| Formula | Symmetry | Theory | Surface formation energy [J/m^2] |
|---|---|---|---|
| MnTl<sub>3</sub> (101) | P4<sub>2</sub>/mnm | r²SCAN | 0.5 |